DFT results

Q: What does r2SCAN give for In6AsO12 (R-3)?
A: The mean phonon frequency is 326 cm-1, the Debye temperature of the mean phonon frequency is 626 K, the widest phonon gap is 7 cm-1, the zero point energy is 60.7 meV/atom and the isochoric specific heat at 298 K is 0.393 J/(g K).

Q: What does r2SCAN+U give for FeTi₂O₅ (iron titanium oxide) (C2/c, No. 15)?
A: The mean phonon frequency (Fe) is 197 cm-1, the mean phonon frequency (Ti) is 305 cm-1 and the mean phonon frequency (O) is 429 cm-1.

Q: What does r2SCAN+rVV10 give for ordered Mg₀.₅Hg₀.₅Se (P4̄m2, No. 115)?
A: The mean phonon frequency (Mg) is 247 cm-1, the mean phonon frequency (Hg) is 59 cm-1 and the mean phonon frequency (Se) is 141 cm-1.

Task: estimate the r2SCAN result for CrB-type GeY (Cmcm, No. 63).
Answer: mean phonon frequency (Y) 147 cm-1 and mean phonon frequency (Ge) 149 cm-1

Q: What does r2SCAN+rVV10 give for Ba2CaAg2S4 (C2/m)?
A: The mean phonon frequency (Ag) is 79 cm-1, the mean phonon frequency (Ba) is 89 cm-1, the mean phonon frequency (Ca) is 172 cm-1 and the mean phonon frequency (S) is 203 cm-1.

Task: estimate the r2SCAN+rVV10 result for C₂H₁₂F₆N₂Si (Pnnm, No. 58).
Answer: mean phonon frequency (N) 705 cm-1, mean phonon frequency (H) 1741 cm-1, mean phonon frequency (Si) 556 cm-1, mean phonon frequency (C) 711 cm-1 and mean phonon frequency (F) 338 cm-1

Q: What does r2SCAN give for Cu₂GeS₃ (Cmc2₁, No. 36)?
A: The mean phonon frequency (Cu) is 119 cm-1, the mean phonon frequency (Ge) is 193 cm-1 and the mean phonon frequency (S) is 271 cm-1.

Task: estimate the r2SCAN+U result for Rb₂Co(H₂P₂O₇)₂·2H₂O (P1̄, No. 2).
Answer: mean phonon frequency (Rb) 70 cm-1, mean phonon frequency (Co) 201 cm-1, mean phonon frequency (H) 1629 cm-1, mean phonon frequency (P) 633 cm-1 and mean phonon frequency (O) 495 cm-1

Q: What does r2SCAN+U give for KNaMnO₂ (potassium sodium manganese oxide) (Cccm, No. 66)?
A: The mean phonon frequency (K) is 118 cm-1, the mean phonon frequency (Na) is 225 cm-1, the mean phonon frequency (Mn) is 205 cm-1 and the mean phonon frequency (O) is 333 cm-1.

Q: What does r2SCAN give for O₈PVY₂ (I4̄m2, No. 119)?
A: The mean phonon frequency (Y) is 189 cm-1, the mean phonon frequency (V) is 439 cm-1, the mean phonon frequency (P) is 636 cm-1 and the mean phonon frequency (O) is 472 cm-1.

Q: What does r2SCAN give for Cu₃MnS₂Se₂ (Cmm2, No. 35)?
A: The mean phonon frequency is 184 cm-1, the Debye temperature of the mean phonon frequency is 353 K, the widest phonon gap is 50 cm-1, the zero point energy is 34.2 meV/atom and the isochoric specific heat at 298 K is 0.394 J/(g K).

Q: What does r2SCAN give for Bi₂IrO₆ (bismuth iridium oxide) (Pc, No. 7)?
A: The mean phonon frequency (Bi) is 101 cm-1, the mean phonon frequency (Ir) is 186 cm-1 and the mean phonon frequency (O) is 392 cm-1.